Calculated properties

Ca3Mg2Ga [Cmmm] by r²SCAN => ρλ along the worst axis 21.1 ×10⁻¹⁶ Ω m²
Hf$_{2}$RhCu$_{3}$ [P4mm, #99] by r²SCAN => ρλ along the worst axis 164 ×10⁻¹⁶ Ω m²
ScZr₂AgN [P4/mmm] by r²SCAN => ρλ along the worst axis 25.6 ×10⁻¹⁶ Ω m²
Li$_{3}$Mn$_{2}$TiSe$_{6}$ [C2/m, #12] by r²SCAN => ρλ along the worst axis 77.0 ×10⁻¹⁶ Ω m², current spin polarization 100 %